DFT results

cubic Y3GaC(110) in #221 by r²SCAN -> WF 2.3 eV
quadruple perovskite LaMn3Cr4O12 by r²SCAN+U -> mean linear CTE at 300 K (r2SCAN+U, full QHA) 5.4 ppm/K, absolute ratio of negative- to positive-Grüneisen mode contributions to thermal expansion at 300 K, calculated with r²SCAN+U 1 %
triclinic Zn7Ta8MoO28 in #1 by r²SCAN -> bulk modulus B_0 127 GPa
Sr2AlGe3 in Pnma by r²SCAN -> ΔH_f -0.6 eV/atom
monoclinic Na2CuF4 in #14 by HSE06 (remark: the magnetic order is undecided) -> maximum local moment m_max 0.82 μ_B, magnetization 0.13 T, energy of the lowest non-ferromagnetic order relative to the ferromagnetic state 0.0 meV per magnetic atom
monoclinic Mg16Ga7AlP8N32 in #8 by r²SCANh -> volume 11 Å³ per atom
Bi2TeS2 in R3m by HSE06 -> calculated VBM–CBM gap 1.0 eV
AgAl3As2Se2 in P-4m2 by r²SCAN -> temperature derivative of the energy gap near 300 K at constant lattice parameters, from r2SCAN lattice dynamics -0.238 meV/K